Simulation summary

Calculations on a bilayer of H-MoSTe (S-Mo-Te from the bottom) on H-MoSTe (Te-Mo-S from the bottom) in AbA AcA stacking (sites lettered from the bottom, anions in capitals) with optB86b-vdW (remark: not checked against measurements; sensitive to the choice of valence shells) yield a stacking energy relative to AbA BaB of 71.95 meV per unit cell and a perpendicular distance between facing atomic planes of neighbouring layers of 3.560 Å.
Calculations on a bilayer of H-MoSeTe (Se-Mo-Te from the bottom) in AbA CbC stacking (sites lettered from the bottom, anions in capitals) with rev-vdW-DF2 (remark: not checked against measurements; sensitive to the choice of valence shells) yield a stacking energy relative to AbA BaB of 31.61 meV per unit cell and a perpendicular distance between facing atomic planes of neighbouring layers of 3.396 Å.